Calculated properties

Q: What does r2SCAN+rVV10 give for a gain peak (mostly the scissor of NH2 bonded to Hf and Si) in the infrared difference spectrum (after less before, reacting groups only, field normal to the surface, 20 cm-1 line width) of the step N-H* + HfCl4 → N-HfCl3* + HCl on Si(100)-(2×1):H,NH₂ (one of each per dimer, NH₂ at the same end of every dimer in a row) (computational cell 1.2 nm² in area) (remark: not checked against measurements; this method's intensities are noisy on Si and Ge, and weak ones by twofold or more; the product may have lower forms)?
A: The infrared intensity gained (per cell, as that of one line of the same height) is 1.7 km/mol.

Task: estimate the r2SCAN+rVV10 result for a gain peak (mostly the rock of CH3 bonded to N) in the infrared difference spectrum (after less before, reacting groups only, field normal to the surface, 20 cm-1 line width) of the step O-H* + HfCp(NMe2)3 → O-Hf(C5H5)(NMe2)2* + HNMe2 on (101) surface of α-cristobalite SiO₂ with 4.9 Q³ silanols/nm² (computational cell 1.6 nm² in area) (remark: not checked against measurements; the product may have lower forms).
Answer: infrared intensity gained (per cell, as that of one line of the same height) 8.3 km/mol